Calculated properties

reaction Rh(C2H4)2(acac)* → Rh(C2H4)2* + acac* on Rh(211) precovered with 5.6 Al per nm², 1.78 nm² cell, acac: acetylacetonate / harmonic transition-state theory on r2SCAN+rVV10//rev-vdW-DF2 (remark: the same calculation in rev-vdW-DF2 missed its lab check on clean surfaces' barriers; the slab's lower magnetic state isn't used; may be too fast, as any rise to the separated fragments isn't counted) / common logarithm of the reaction probability per molecule striking the surface from the gas at 300 °C 0.0
the aqueous cleavage of the Si-Si bond of SiH-Si under the dimer of a nine-atom cage cut from Si(100) and capped with H (a cluster model of silicon) by HF2⁻, 3 further explicit waters, etchant at 1 mol/L, associative path / ωB97M-V/C-PCM//B3LYP-D4 (remark: this method missed its lab check) / activation free energy at 25 °C (largest rise from the reactants or any earlier minimum) 108.3 kJ/mol / common logarithm of the transition-state theory (TST) rate per bond per second in 1 molar etchant at 25 °C -6.2
gas-phase ion-pair production with cation rearrangement (e⁻ + MgH(NiPr<sub>2</sub>) → Mg(NiPr<sub>2</sub>)⁺ + H⁻ + e⁻) / PBE0-D3(BJ)//ωB97X-D3(BJ) (remark: not checked against measurements) / minimum energy thermochemically required for the reaction at 0 K 8.75 eV
cleavage of the Si-O bond of Si(SiH<sub>3</sub>)<sub>3</sub>-OH, a cluster model of silicon, by H₂O in aqueous solution, 3 additional explicit water molecules, pure water, associative mechanism / PBE0-D3(BJ)/SMD//B3LYP-D4 (remark: this method missed its lab check; the change with temperature is unreliable) / log10 of the pseudo-first-order Eyring rate constant per bond in s⁻¹ at 80 °C in pure water -2.7 / log10 of the pseudo-first-order Eyring rate constant per bond in s⁻¹ at 160 °C in pure water -1.5
baddeleyite-type hafnium(IV) oxide, titanium–sulfur defect pair (Ti<sub>Hf</sub>–S<sub>O</sub>), charge +4, at a 3-fold site of O, C1 symmetry, local vibrational mode: the 2nd highest of 2, mainly a stretch of O-S / RPBE at r2SCAN's lattice (remark: its lab check passed, but had no case like this; may lie within the host's longitudinal optical band) / harmonic vibrational wavenumber 831 cm-1
cassiterite (tin(IV) oxide), vacancy–gallium defect pair (V<sub>O</sub>–Ga<sub>Sn</sub>), charge +2, spin 1/2, about Cs symmetry, nucleus: O with 1 Ga at 2.19 Å and 2 Sn at 2.20 to 2.21 Å, with the most spin / r2SCAN on HSE06 geometries / oxygen-17 quadrupole coupling constant (QCC) -10.1 MHz / Voronoi spin population of the atom 0.765 electrons
TiTaN<sub>2</sub> [I4<sub>1</sub>/amd], F at a vacancy trap on the N sublattice, F with 3 Ta, 3 Ti, 12 N neighbours, energy includes forming the N vacancy, F source HF with H<sub>2</sub> as by-product, removed N to the pure element / r2SCAN+rVV10 on rescaled r2SCAN geometries (remark: not checked against measurements; the real crystal is probably full of vacancies, unlike this ideal one) / solution energy without ZPE correction 2.58 eV / solution energy with zero-point vibrational energy (ZPVE) evaluated at the r2SCAN level 2.50 eV
an O vacancy with added 2 H near the interface of monoclinic HfO2(001) on amorphous SiO2, 2.5 Å into the monoclinic HfO2 from interface 1 / HISS (remark: one site in one model; a metastable level in HSE06; the same calculation in HSE06 missed its lab check) / trap level E<sub>t</sub>(+2/+1) above E<sub>V</sub> of monoclinic HfO<sub>2</sub> 5.10 eV / trap level E<sub>t</sub>(+1/0) above E<sub>V</sub> of monoclinic HfO<sub>2</sub> 3.47 eV / trap level E<sub>t</sub>(0/-1) above E<sub>V</sub> of monoclinic HfO<sub>2</sub> 6.00 eV / trap level E<sub>t</sub>(-1/-2) above E<sub>V</sub> of monoclinic HfO<sub>2</sub> 5.85 eV
β-trisilicon tetranitride [P6<sub>3</sub>/m], silicon–boron defect pair (Si<sub>N</sub>–B<sub>Si</sub>), N sublattice position coordinated by 3 Si atoms, mean separation 1.73 Å, total spin magnetization 0 μB (charge state +2), 1 μB (charge state +1) / DD-r2SCAN / E(2+/1+) - E<sub>VBM</sub> 1.99 eV / E<sub>CBM</sub> - E(2+/1+) 4.96 eV
clean (100) surface of tungsten, one impact of a neutral 25 eV He atom, 0 K slab, normal-incidence trajectory whose line lies 1.81 Å and 1.89 Å from two W atoms at the top, taken at the projectile's force maximum / r2SCAN+rVV10 on r2SCAN geometries (remark: not checked against measurements; one trajectory, not a mean) / system potential energy measured from that of the unperturbed target and the free projectile 23.50 eV
OH-terminated α-cristobalite SiO<sub>2</sub>(101) bearing 4.9 single Si–OH groups per square nanometer, C atom (in C4H12NSi; bonded to 2 H, N and C; one of 2 alike) of the adsorbed product of the step O-H* + SiH2(NEt2)2 → O-SiH2(NEt2)* + HNEt2, adsorption density 0.61 nm⁻² / r2SCAN ΔSCF on r2SCAN+rVV10 geometries (remark: not checked against measurements; the product may have lower forms) / core-level C 1s binding-energy shift relative to C bonded to 2 H, N and C in gaseous SiH2(NEt2)2 0.11 eV
gallium substituting for hafnium near the interface of amorphous HfO<sub>2</sub> on amorphous InGa<sub>3</sub>Zn<sub>2</sub>O<sub>8</sub>, a-HfO<sub>2</sub> side, 1.5 Å from interface 2, site with 6 O nearest neighbors / HISS (remark: one site in one model; includes a wider rearrangement of the stack; involves a charge at which the stack's own anions bond to each other; the same calculation in HSE06 missed its lab check) / effective correlation energy U for defect charge q = 0 -0.14 eV
thermal ALD of CuAl2 on Al/Cu-terminated θ-CuAl2(101) from Cu(hfac)(vtms), then Al(C2H5)3, doses: 10 Pa for 2 s then 100 Pa for 10 s, with 5 s purges, hfac: hexafluoroacetylacetonate, vtms: vinyltrimethylsilane, SiC5H12 / a mean-field microkinetic model on rev-vdW-DF2 (worse than guessing on published processes) (remark: this model missed its lab check; the precursor already loosens a ligand as it lands; the model has no sink for the precursor's carbon, so any that stays limits growth; saturation is unsure, as dense layers rebuild the surface; no growth of CuAl2, with solid AlF3 favoured; that may be false, as this functional puts deposition too far uphill; the co-reactant alone keeps depositing its own metal) / net GPC (Al, 200 °C) 0.00 atoms/nm² / net GPC (Cu, 200 °C) 0.00 atoms/nm²
H loss from Si<sub>2</sub>H<sub>6</sub>* to give SiH<sub>3</sub>SiH<sub>2</sub>* and H* on the Si-terminated (10-12) facet of NbSi<sub>2</sub> already carrying 16.3 F adatoms per nm², A = 1.53 nm² / optB88-vdW//rev-vdW-DF2 (remark: the same calculation in rev-vdW-DF2 missed its lab check on clean surfaces' barriers; the surface itself rearranges; it may split as it lands; the layer has a lower arrangement that the search missed; the layer rearranges into a higher form than its reference, and a lower one may exist; may include a further rebuilding of the surface) / forward barrier E<sub>a</sub>,fwd, referenced to the adsorbed reactant 1.72 eV
the reaction N2O* → N2* + O* on Ru(0001) precovered with 2.5 acac per nm², 1.59 nm² cell, acac: acetylacetonate / harmonic transition-state theory on RPBE//rev-vdW-DF2 / log10 of the forward rate coefficient in s⁻¹ at 200 °C 12.1 / log10 of the forward rate coefficient in s⁻¹ at 300 °C 12.3 / log10 of the forward rate coefficient in s⁻¹ at 400 °C 12.5 / log10 k<sub>b</sub> (s⁻¹ per site, unit coverages) at 300 °C -13.8 / log10 of the reactive sticking probability at 300 °C, assuming no blocking by the layer -3.3
As<sub>2</sub>Se<sub>3</sub> glass, reaction Se-Se + H2O → Se-OH + H-Se of one molecule with one Se-Se bond, at one 2.46 Å bond picked for a low transition state, with the attacked Se bonded to 1 As and 1 Se, and the leaving Se to 1 As and 1 Se at an angle of 80° to the bond / PBE0-D3(BJ) on r2SCAN+rVV10 geometries (remark: not checked against measurements; a learned potential made the glass) / energy of the pre-reaction complex relative to the gas-phase molecule and the bare glass -0.18 eV
theta-aluminum(III) oxide [C2/m], magnesium–hafnium defect pair (Mg<sub>Al</sub>–Hf<sub>Al</sub>), energetically preferred configuration in each charge state / HSE06 (remark: not checked against measurements) / relaxation volume (charge state -1, electron reservoir at the VBM) 17.2 Å3 / relaxation volume at charge -1, Fermi level at the bottom of the conduction band 9.9 Å3
SiHCl2 adsorbed on Si-terminated MnP-type RhSi(011) (axes b < a < c) precovered with 4.4 PF3 per nm², A = 1.58 nm² / rev-vdW-DF2 (remark: this method missed its lab check on clean surfaces; an adsorbed state may be short-lived) / coverage-induced change in adsorption energy from the clean surface (positive if weaker) 1.29 eV
TiAl<sub>3</sub> (titanium trialuminide) [I4/mmm], interstitial helium (He<sub>i</sub>) diffusion, rate-limiting transition state for 3D diffusion, He with 2 Ti and 4 Al neighbors / r2SCAN / lower vibrational energy ħω of He perpendicular to the migration path (host atoms fixed) 48 meV / energy ħω of the higher of the two He modes transverse to the diffusion path (frozen lattice) 51 meV
4H-carborundum, chlorine–boron defect pair (Cl<sub>C</sub>–B<sub>Si</sub>), 4H polytype, charge -1, spin 1/2, on the hexagonal site of C and the quasi-cubic site of Si, about C1 symmetry, nucleus: Si with 4 C at 1.88 to 1.89 Å, 2.68 Å from the atom with the most spin / PBEsol on HSE06 geometries / Voronoi spin population of the atom 0.053 electrons
wurtzite Al<sub>0.67</sub>Sc<sub>0.33</sub>N(0001) capacitor with short-circuited Mo(110) electrodes, 8 cation planes thick, ordered alloy with zigzag chains of the rarer cation, bcc Mo strained to fit the film, abrupt single-domain model, with 1/3 N removed for each outermost cation at its top interface, polarized toward the top interface / r2SCAN+rVV10 (remark: not checked against measurements) / electric field across the film thickness (negative when opposing the polarisation) -0.3 MV/cm
initially bare InP(110), after adsorbing 12.2 O per nm², 1.47 nm² cell / r2SCAN+rVV10 (remark: a rebuilt layer, which a real surface needn't reach) / average Bader charge, before surface modification, on surface In atoms that receive 1 added O 0.92 e / post-modification mean Bader charge of surface In bound to 1 added O 1.18 e / mean In–P back-bond length before modification, for back bonds that stay intact, surface In bonded to 1 of the added O 2.556 angstrom / mean bond distance from surface In carrying 1 added O to its back-bonded P neighbours, intact bonds, after modification 2.540 angstrom
Zn at the Σ11 (113)[1-10] symmetric tilt grain boundary of fcc Al, solute concentration at the boundary of 1 atom/0.93 nm² / r2SCAN (remark: only its sign was checked against measurements) / Rice-Wang ΔW<sub>sep</sub> per solute, most favorable free-surface site on either side of the fracture (< 0 embrittling) -0.10 eV / solute-induced change in work of separation, with the solute at its most stable site on either fracture surface -0.02 J/m²
Cl/Si(100) at a coverage of 10.2 atoms/nm² (starting from the clean p(2×2) buckled-dimer surface), one impact of a neutral 5 eV H atom, incident along the surface normal, aim point 0.1 Å from the topmost Si, trajectory 1.85 Å from Cl (1.0 Å above the top) and 0.10 Å from a top Si, T = 0 K, depth measured down from the topmost host atom (negative above) / r2SCAN molecular dynamics (remark: one trajectory, not a mean) / distance between the projectile and the closest atom at time 0.3 fs 3.00 angstrom / distance between the projectile and the closest atom at time 2.3 fs 2.53 angstrom / distance between the projectile and the closest atom at time 4.4 fs 2.14 angstrom / distance between the projectile and the closest atom at time 6.6 fs 1.51 angstrom / distance between the projectile and the closest atom at time 8.9 fs 1.07 angstrom / distance between the projectile and the closest atom at time 10.6 fs 1.30 angstrom
Ir(EtCp)(CO)2 adsorbed on Ir(111) precovered with 1.9 (EtCp) per nm², A = 1.61 nm² / rev-vdW-DF2 (remark: this method missed its lab check on clean surfaces; an adsorbate's ring lies on the surface, and has nearly left its metal) / binding energy to the surface (negative if bound) -2.98 eV / coverage-induced change in adsorption energy from the clean surface (positive if weaker) 0.66 eV
w-aluminium nitride, nitrogen–silicon defect pair (N<sub>i</sub>–Si<sub>Al</sub>), charge -1, spin 1/2, about C1 symmetry, nucleus: N with 1 Si at 1.82 Å and 3 Al at 1.89 to 1.90 Å, 1.82 Å from the atom with the most spin, mean of 2 alike / HSE06 (remark: this charge is never the stable one) / local p-channel spin population (PAW-sphere projection) 0.038 electrons
interstitial In in a-SiOₓ with stoichiometry parameter x = 1.75, energetically preferred site of each cell, arithmetic mean over cells / r2SCAN (remark: not checked against measurements; the glass is a bond-switching model; a charge between them is left out, as it didn't stay on the guest) / E(3+/1+) - E<sub>VBM</sub> 0.06 eV
amorphous In-Zn oxide (In:Zn = 2:1), O atom (bonded to 2 In and 2 Zn; 3.08 Å from the defect) at an O vacancy holding one H (charge -1; as H on metal; the missing O was bonded to 3 In and 1 Zn; nearest metals In at 1.8 Å, In at 2.3 Å, Zn at 2.7 Å, In at 3.7 Å and In at 3.8 Å) / r2SCAN (remark: not checked against measurements; a learned potential made the glass; it may ionize in a larger cell; metals trap two of the electrons, and in HSE06 such forms are almost never as stable as charge +1; without the cell's charged background, about 0.2 eV higher per unit of positive charge; with the core hole its sign may differ) / initial-state chemical shift of the O 1s binding energy from its mean in the defect-free film -0.35 eV / initial-state O 1s core-level binding energy shift relative to the same atom in the defect-free structure -0.14 eV
rhombohedral LaAlO3 [R-3c], vacancy of La, net spin 1 μB at charge -2 and 0 μB at charge -3 / DD-r2SCAN (remark: from an extrapolated curve; such barriers missed their lab check, and real ones can be far lower) / classical hole trapping barrier from configuration-coordinate potential energy curves, defect charge -3 before capture 0.01 eV / Marcus hole-capture barrier, q = -3 0.00 eV
near-interface N dangling-bond defect (N bonded to two Si) with additional H in Si<sub>3</sub>N<sub>4</sub>/Si(001), z = 0.1 Å into amorphous Si<sub>3</sub>N<sub>4</sub>, with z = 0 at interface 2 / r2SCAN (remark: one site in one model; a lower structure may be missing; not checked against measurements) / defect passivation energy with chemical potentials set by H<sub>2</sub> molecules (Fermi energy at Si midgap, negative if exothermic) -1.74 eV
glassy HfF<sub>4</sub>, reaction Hf(OCH3)2* + F* + Si(CH3)3(OCH3)(g) → Hf(OCH3)3* + SiF(CH3)3(g) at a top Hf atom (originally bonded to 6 F), cell area 1.39 nm² / rev-vdW-DF2//r2SCAN+rVV10 (remark: not checked against measurements; one site of one small amorphous model) / reaction energy for uptake of the ligand -0.24 eV
amorphous InGaZnO_x (In/Ga/Zn molar ratio 1/2/1), O atom (bonded to 2 In, 1 Ga and 1 Zn; 2.73 Å from the defect) at an O vacancy (charge 0; the missing O was bonded to 1 In and 2 Ga; nearest metals Ga at 1.5 Å, Ga at 1.6 Å, In at 2.3 Å, Zn at 2.9 Å and Zn at 2.9 Å) / HSE06 on r2SCAN geometries (remark: such values missed their lab check; a learned potential made the glass) / ¹⁷O quadrupole coupling constant (C_Q) 2.58 MHz